Computed values

Task: estimate the r2SCAN+rVV10 result for tetragonal LiPbInO4 (lithium lead indium oxide) (P4322).
Answer: E_form -1.58 eV atom⁻¹

Q: What does r2SCAN+rVV10 give for monoclinic K16Si8TeSe7S16 (Cm)?
A: The E_form is -1.23 eV atom⁻¹.

Q: What does vdW-DF-cx give for tetragonal YFeSi (yttrium iron silicide) (P4/nmm)?
A: The E_form is -0.69 eV atom⁻¹.

Q: What does r²SCAN give for orthorhombic intermetallic CaCu2Al5 (Immm)?
A: The E_form is -0.32 eV atom⁻¹.

Q: What does r2SCAN+rVV10 give for ZrTaN2 (P4/mmm)?
A: The E_form is -1.52 eV atom⁻¹.

Q: What does r²SCAN give for rhombohedral W9C4 (tungsten carbide) (R32)?
A: The E_form is 0.01 eV atom⁻¹.

Q: What does r²SCAN give for BaMg6Ge2 (P4/mmm)?
A: The E_form is -0.30 eV atom⁻¹.

Task: estimate the r2SCAN+rVV10 result for rhombohedral intermetallic WPd4 (R-3m).
Answer: E_form 0.00 eV atom⁻¹